1. FeCa₃N₃ in Cmcm: PET-OMat-S (machine-learned potential) minimum optical phonon frequency ω_min at the Γ point (imaginary modes negative) 96.94 cm⁻¹
2. SbTeSe in C2/m: DFT (PBEsol) minimum optical phonon frequency ω_min at the Γ point (imaginary modes negative) 42.64 cm⁻¹
3. CdPb₂SeTe₂ in Imm2: PET-OMat-S (machine-learned potential) minimum optical phonon frequency ω_min at the Γ point (imaginary modes negative) -28.32 cm⁻¹
4. InAlPSb in P3m1: PET-MAD-S 1.6 (machine-learned potential) minimum optical phonon frequency ω_min at the Γ point (imaginary modes negative) 52.58 cm⁻¹
5. SnMn₂Sr₂O₈ in C2/m: DFT (PBEsol) minimum optical phonon frequency ω_min at the Γ point (imaginary modes negative) 135.8 cm⁻¹
6. AuPt₂La₂ in P4/mbm: PET-OMAD-S (machine-learned potential) minimum optical phonon frequency ω_min at the Γ point (imaginary modes negative) 14.72 cm⁻¹
7. SnGe₄Se₄Te in R3m: DFT (PBEsol) minimum optical phonon frequency ω_min at the Γ point (imaginary modes negative) 40.89 cm⁻¹
8. Zn₄Sc₃Si₂ in P6̄2m: DFT (PBEsol) minimum optical phonon frequency ω_min at the Γ point (imaginary modes negative) 133.3 cm⁻¹
9. GaNi₂Y in P6₃/mmc: MACE-MPA-0 (machine-learned potential) minimum optical phonon frequency ω_min at the Γ point (imaginary modes negative) 74.21 cm⁻¹
10. Ni₈P in I4/mmm: DFT (PBEsol) minimum optical phonon frequency ω_min at the Γ point (imaginary modes negative) 149.9 cm⁻¹
11. CoFe₅Mn₂ in R3m: r2SCAN meta-GGA minimum optical phonon frequency ω_min at the Γ point (imaginary modes negative) 79.94 cm⁻¹
12. Ta₃HfC₂As₂ in P3m1: PET-OMat-S (machine-learned potential) minimum optical phonon frequency ω_min at the Γ point (imaginary modes negative) 78.36 cm⁻¹
13. Sn₄AgSe₅ in I4/m: PET-OMAD-S (machine-learned potential) minimum optical phonon frequency ω_min at the Γ point (imaginary modes negative) 23.56 cm⁻¹
14. Pt₂GeBi in Pbcm: DFT (PBEsol) minimum optical phonon frequency ω_min at the Γ point (imaginary modes negative) 25.50 cm⁻¹
15. Al₃CrLa₂ in P6₃/mmc: MACE-MPA-0 (machine-learned potential) minimum optical phonon frequency ω_min at the Γ point (imaginary modes negative) 74.59 cm⁻¹
16. Bi₄ZnMgSr₂ in I4̄m2: DFT (PBEsol) minimum optical phonon frequency ω_min at the Γ point (imaginary modes negative) 27.82 cm⁻¹
17. Al₂GaP₂Sb in Cm: DFT (PBEsol) minimum optical phonon frequency ω_min at the Γ point (imaginary modes negative) 73.34 cm⁻¹
18. Ni₂Co₂Fe in R3m: MACE-MPA-0 (machine-learned potential) minimum optical phonon frequency ω_min at the Γ point (imaginary modes negative) 80.54 cm⁻¹
19. LaPdGa4 in Cmcm: PET-OMat-S (machine-learned potential) minimum optical phonon frequency ω_min at the Γ point (imaginary modes negative) 50.58 cm⁻¹
20. CoRh₄Ir₅ in P4/mmm: PET-OMat-S (machine-learned potential) minimum optical phonon frequency ω_min at the Γ point (imaginary modes negative) 57.85 cm⁻¹
21. MoW₄Ta in P3̄m1: DFT (PBEsol) minimum optical phonon frequency ω_min at the Γ point (imaginary modes negative) 152.3 cm⁻¹
22. Zn₂Hg₂CdS₅ in R3m: DFT (PBEsol) minimum optical phonon frequency ω_min at the Γ point (imaginary modes negative) 20.74 cm⁻¹
23. GaIn₃Te₂Se₂ in Pm: PET-OMat-S+D3(BJ) (machine-learned potential) minimum optical phonon frequency ω_min at the Γ point (imaginary modes negative) 35.37 cm⁻¹
24. Ga2BiSbO8 in Cmmm: DFT (PBEsol) minimum optical phonon frequency ω_min at the Γ point (imaginary modes negative) 94.22 cm⁻¹